## AgGeMgNaO$_{4}$ (Pc)
r2SCAN meta-GGA results
shear modulus μ: 31 GPa
elastic modulus: 82 GPa

## CoNdSi (I4$_{1}$md)
r²SCAN+rVV10 results
shear modulus μ: 45 GPa
elastic modulus: 113 GPa

## ordered Hf$_{0.2}$Zr$_{0.8}$N (I4/m)
r2SCAN meta-GGA results
shear modulus μ: 158 GPa
elastic modulus: 396 GPa

## B$_{2}$FeSc (Pnma)
r2SCAN meta-GGA results
shear modulus μ: 148 GPa
elastic modulus: 349 GPa

## CsKCuPO4 (P212121)
r2SCAN meta-GGA results
shear modulus μ: 12 GPa
elastic modulus: 29 GPa

## PbS$_{6}$Zn$_{5}$ (C2/m)
r²SCAN+rVV10 results
shear modulus μ: 30 GPa
elastic modulus: 77 GPa

## K2Ge2O5 (P21/c)
r2SCAN meta-GGA results
shear modulus μ: 20 GPa
elastic modulus: 50 GPa

## ordered Pt$_{4}$Ga$_{0.5}$Al$_{0.5}$Ge$_{3}$ (Pm)
r2SCAN meta-GGA results
shear modulus μ: 66 GPa
elastic modulus: 175 GPa

## CdMnO2 (R-3m)
r²SCAN+U results
shear modulus μ: 57 GPa
elastic modulus: 153 GPa

## Co$_{2}$Ni$_{5}$O$_{14}$Sr (P$\bar{1}$)
r²SCAN+U results
shear modulus μ: 43 GPa
elastic modulus: 108 GPa

## Zn$_{2}$(C$_{2}$H$_{8}$N$_{2}$)(HPO$_{3}$)$_{2}$ (P2$_{1}$/c)
r2SCAN meta-GGA results
shear modulus μ: 14 GPa
elastic modulus: 37 GPa

## yttrium amide (R$\bar{3}$)
r2SCAN meta-GGA results
shear modulus μ: 9 GPa
elastic modulus: 23 GPa

## Mg$_{3}$CH$_{3}$Br$_{5}$ (P31m)
r²SCAN+rVV10 results
shear modulus μ: 12 GPa
elastic modulus: 31 GPa

## C$_{2}$S$_{2}$ScTlZr$_{2}$ (R$\bar{3}$m)
r2SCAN meta-GGA results
shear modulus μ: 58 GPa
elastic modulus: 148 GPa

## FeHfMnSi$_{2}$Zr (Pmc2$_{1}$)
r2SCAN meta-GGA results
shear modulus μ: 97 GPa
elastic modulus: 236 GPa

## Ge$_{6}$Hf$_{2}$Nb$_{4}$Sb$_{5}$Te (P4mm)
r2SCAN meta-GGA results
shear modulus μ: 79 GPa
elastic modulus: 193 GPa

## AsCo$_{2}$Sn (P2$_{1}$/c)
r²SCAN+rVV10 results
shear modulus μ: 83 GPa
elastic modulus: 209 GPa

## BaPbAlTaO6 (F-43m)
r2SCAN meta-GGA results
shear modulus μ: 104 GPa
elastic modulus: 263 GPa

## Bi$_{30}$PbS$_{8}$Se$_{40}$Tc (P1)
r²SCAN+rVV10 results
shear modulus μ: 17 GPa
elastic modulus: 43 GPa

## P$_{3}$Pb (R$\bar{3}$m)
r²SCAN+rVV10 results
shear modulus μ: 19 GPa
elastic modulus: 50 GPa

## CoIn$_{2}$Sn (P4$_{2}$/mnm)
r2SCAN meta-GGA results
shear modulus μ: 25 GPa
elastic modulus: 66 GPa

## Ni$_{3}$Sb$_{4}$Ti$_{3}$ (I$\bar{4}$3d)
r2SCAN meta-GGA results
shear modulus μ: 43 GPa
elastic modulus: 115 GPa

## Co$_{2}$Ga$_{2}$GeSb (R3m)
r2SCAN meta-GGA results
shear modulus μ: 35 GPa
elastic modulus: 95 GPa

## GeSi8 (P21)
r²SCAN+rVV10 results
shear modulus μ: 60 GPa
elastic modulus: 148 GPa

## Au$_{8}$PtSc (P4/m)
r2SCAN meta-GGA results
shear modulus μ: 26 GPa
elastic modulus: 74 GPa

## T2-Al$_{2}$C$_{2}$Mg
r2SCAN meta-GGA results
shear modulus μ: 101 GPa
elastic modulus: 245 GPa

## IrRuSb$_{2}$Te$_{2}$ (P2$_{1}$)
r2SCAN meta-GGA results
shear modulus μ: 45 GPa
elastic modulus: 121 GPa

## BiK$_{2}$NbO$_{6}$ (R$\bar{3}$)
r2SCAN meta-GGA results
shear modulus μ: 30 GPa
elastic modulus: 80 GPa

## NaLiGe2N2 (P63/mmc)
r²SCAN+rVV10 results
shear modulus μ: 45 GPa
elastic modulus: 115 GPa

## gamma′-V2O5 (Pnma)
r2SCAN meta-GGA results
shear modulus μ: 21 GPa
elastic modulus: 51 GPa

## Ca$_{2}$HfO$_{3}$ (P6$_{3}$/mmc)
r2SCAN meta-GGA results
shear modulus μ: 106 GPa
elastic modulus: 258 GPa

## Zn3Se2S (P3m1)
r²SCAN+rVV10 results
shear modulus μ: 31 GPa
elastic modulus: 82 GPa